Simulation summary

| formula | method | remark | result |
|---|---|---|---|
| Bi2MgO6(100) [P4_2/mnm] with a LiOH(001) [P4/nmm] overlayer | r²SCAN+rVV10 | - | work of separation 0.325 J/m2; minimum distance across the interface d_min 1.86 Å; dipole-induced potential shift at the interface -2.31 eV |
| Ba3W2O9(01-12) [R-3c] with a Pt(111) [Fm-3m] overlayer | r²SCAN+rVV10 | this method failed a lab check: work of separation | work of separation 0.793 J/m2 |
| KMgF3(110) [Pm-3m] with an YScO3(001) [Pnma] overlayer | r²SCAN+rVV10 | - | work of separation 2.14 J/m2; minimum distance across the interface d_min 2.01 Å; dipole-induced potential shift at the interface 0.156 eV |
| AgScO2(01-12) [R-3m] with an Au(100) [Fm-3m] overlayer, coincidence cell 3 | r²SCAN+rVV10 | this method failed a lab check: work of separation | work of separation 1.07 J/m2 |
| ThIr5(10-10) [P6/mmm] with a RuO2(101) [P4_2/mnm] overlayer | r²SCAN+rVV10 | - | work of separation 3.50 J/m2; minimum distance across the interface d_min 2.10 Å; work function difference (RuO2 minus ThIr5) 1.87 eV |
| MoSe2(0001) [P6_3/mmc] with a SrHBr(001) [P4/nmm] overlayer | r²SCAN+rVV10 | - | work of separation 0.232 J/m2; minimum distance across the interface d_min 3.64 Å; dipole-induced potential shift at the interface -0.0160 eV |
| PtTe(0001) [R-3m] with a Li(100) [Im-3m] overlayer | r²SCAN+rVV10 | - | work of separation 1.47 J/m2; minimum distance across the interface d_min 2.48 Å; work function difference (Li minus PtTe) -1.71 eV |
| MgBr2(0001) [P-3m1] with a ScN(100) [Fm-3m] overlayer | r²SCAN+rVV10 | - | work of separation 0.312 J/m2; minimum distance across the interface d_min 3.17 Å; dipole-induced potential shift at the interface 0.551 eV |